Simulation summary

Crystal & Space group & Method & Result \\
\hline
LiCe$_3$SiS$_7$ & P6$_3$ & r2SCAN meta-GGA & saturation magnetization 0.13 T \\
SrLa$_2$Pd & Cmcm & r2SCAN meta-GGA & saturation magnetization 0.064 T; spin polarization at the Fermi level -28 % \\
ScCrS$_3$ & R$\bar{3}$ & r2SCAN meta-GGA & saturation magnetization 0.37 T \\
Cs3Sc2US6 & #12 & r²SCAN+rVV10 & saturation magnetization 0.11 T; spin polarization at the Fermi level 88 % \\
K$_2$PaV$_2$O$_7$ & C2/m & r²SCAN+U & saturation magnetization 0.17 T \\
Bi12CoO20 & I23 & r²SCAN+U & saturation magnetization 0.11 T \\
La$_{11}$Zn$_4$Al$_9$ & Cmmm & r2SCAN meta-GGA & saturation magnetization 0.020 T; spin polarization at the Fermi level 6 % \\
Tl$_3$YNp$_2$Te$_6$ & C2/m & r²SCAN+rVV10 & saturation magnetization 0.22 T \\